Formula, Method, Calculated minimum direct band gap [eV], Z_VBM, Quasiparticle weight at the conduction band minimum, Calculated band gap including spin-orbit coupling [eV], Calculated Eg^dir (with SOC) [eV], expt.
4H-ZnS, GW (G0W0 from r2SCAN), 3.71, 0.78, 0.82, 3.70, 3.70, band gap = 3.85 eV (4H)